DFT results

formula & symmetry & case & functional & result & measured \\
\hline
cubic K$_{2}$SiF$_{6}$ & - & under uniaxial strain of +3% in the [111] direction, other dimensions fixed & PBEsol & mean electronic dielectric constant ε$_{∞}$ 1.893; polarization-averaged long-wavelength refractive index 1.376; birefringence Δn (n$_{e}$ − n$_{o}$) -0.002 & unstrained K2SiF6 (Fm-3m): refractive index 1.339 (single crystal, at 589 nm, 298 K) \\
AlInO$_{3}$ & P6$_{3}$/mmc, #194 & - & PET-OMat-S+D3(BJ) (machine-learned potential) & cell volume per atom 11.1 Å³/atom & - \\